{"formula": "CsAuCl3", "sg": "P-421c", "xc": "r²SCAN with spin-orbit coupling", "r2SCAN VBM valley splitting [meV]": 0.000}
{"formula": "LiZnN", "sg": "F4̄3m, #216", "xc": "r²SCAN with spin-orbit coupling", "r2SCAN VBM valley splitting [meV]": 0.000}
{"formula": "Tl₂AgCuTe₂", "sg": "Pmn2₁, #31", "xc": "r²SCAN with spin-orbit coupling", "r2SCAN VBM valley splitting [meV]": 0.000}
{"formula": "Cs₂HgSn", "sg": "C2, #5", "xc": "r²SCAN with spin-orbit coupling", "r2SCAN VBM valley splitting [meV]": 0.000}